Compound  Space group  Functional  Result
Li4Bi3  Immm  r2SCAN  width of the clear window above the lowest plasmon 0.00 eV; width of the hyperbolic range of photon energy 1.55 eV; chroma C* 2; lightness L* 78; redness a* 0.00; yellowness b* -2
lithium zirconium nitride LiZr3N4  #139  r2SCAN  phonon-limited resistivity at 300 K along the best direction in r2SCAN 19.99 μΩ cm; ratio of the highest to the lowest resistivity by direction in r2SCAN 1.66; phonon-limited resistivity at 77 K by Ziman's formula in r2SCAN 1.55 μΩ cm; rise of the phonon-limited resistivity with temperature at 300 K 0.470 % per K; Drude lifetime of the electrons at 300 K in r2SCAN 9.7 fs; plasma energy in r2SCAN 4.67 eV
titanium tantalum boride TiTaB2  #26  Meep, on r²SCAN  contrast of the mask's dense lines 96.5 %; mask's difference in best focus between two pitches 5.7 nm
phosphorus oxynitride  #88  r2SCAN  shear modulus 30 GPa; Young's modulus 49 GPa